First-principles data

Al(CH3CH)(C2H5)2 + HF abstraction channel of the gas-phase F + Al(C2H5)3 reaction / transition-state theory with Eckart tunneling on PBE0-D3(BJ)//ωB97X-D3(BJ) (remark: in ωB97M-V at 300 °C it's limited by collisions, so only an upper bound; overstated, as the saddle lies below the reactants; the pair may be trapped as a complex) / log10 of the high-pressure-limit rate constant (cm³ molecule⁻¹ s⁻¹) at 100 °C: -9.3 / log10 of the high-pressure-limit rate constant (cm³ molecule⁻¹ s⁻¹) at 200 °C: -9.2 / log10 of the high-pressure-limit rate constant (cm³ molecule⁻¹ s⁻¹) at 300 °C: -9.2 / log10 of the high-pressure-limit rate constant (cm³ molecule⁻¹ s⁻¹) at 400 °C: -9.1
clean (-111)-oriented monoclinic HfO2 surface, F atom (bonded to C; F-C 1.37 Å) of intact adsorbed hexafluorobutadiene, surface coverage 0.76 nm⁻² / r²SCAN on r²SCAN+rVV10 geometries (remark: at best metastable, as a reacted form is lower) / atoms-in-molecules (AIM) charge on F in the ground state: -0.66 e / Q_Bader of F (final state, incl. core-hole charge): 0.05 e / Bader electron gain ΔN of the adsorbate in response to core ionization (overestimates the transferred charge): 0.19
In-Ga-O in the amorphous phase (In:Ga at. ratio 2:1), O atom (bonded to 2 In and 1 Ga at 1.80 to 2.20 Å), defect-free, melt-quenched sample 4 / LAK on r²SCAN geometries (remark: such values missed their lab check; a learned potential made the glass) / NQCC C_Q for ¹⁷O: 3.98 MHz
adsorbed Sn monomer on the p(2×2) buckled-dimer phase of clean Ge(100), without surface reaction / HSE06+D3(BJ)//r²SCAN+rVV10 (remark: the same calculation in r2SCAN+rVV10 missed its lab check) / adsorption energy relative to the isolated gas-phase atom (positive = exothermic): 3.21 eV